Simulation summary

We ran PBEsol+U on Mn2SrBa2O8 (R-3m, no. 166) ((0001) plane strained biaxially by +1.5%) and found that its net magnetization is 0.31 μ_B/atom. When Zn2Co3Hf (P4/mmm, no. 123) is calculated with HSEsol (remark: doubtful: the cell isn't fully relaxed), the net magnetization is 0.70 μ_B/atom. When Ni2Cu3Ru (P3m1, no. 156) is calculated with DFT-PBEsol, the net magnetization is 0.17 μ_B/atom. When NaCoF6 (R-3) is calculated with BLYP, the net magnetization is 0.25 μ_B/atom. We ran DFT (LDA) on Nb2Mn (I4/mcm) and found that its net magnetization is 0.00 μ_B/atom. We ran vdW-DF on AgTiF6 (P-1, no. 2) and found that its net magnetization is 0.12 μ_B/atom. We ran DFT-r2SCAN on V3ScO6 (R3, no. 146) and found that its net magnetization is 0.60 μ_B/atom. We ran OFR2 on MoNaCl6 (R-3, no. 148) (+1% [0001] uniaxial strain) and found that its net magnetization is 0.12 μ_B/atom.